Computed values

Compound, Space group, Case, Functional, Result
Co₂Hf₃NiSi₃, P3m1, -, HSE06, average DOS within approximately ±0.4 eV of the Fermi level 0.234 states/eV per atom
Al₃Ni₂Pt, Pmmm, -, r2SCAN, average DOS within approximately ±0.4 eV of the Fermi level 0.400 states/eV per atom
ordered PdIn₀.₇₅Al₀.₂₅, P4/mmm, "indium-site magnesium (next to 1 Al, 5 In and 8 Pd), substituted fraction x = 1/12", HSE06, energy of substitution -0.56 eV
Al₃Cu₃NbTa, P4mm, -, r2SCAN, average DOS within approximately ±0.4 eV of the Fermi level 0.516 states/eV per atom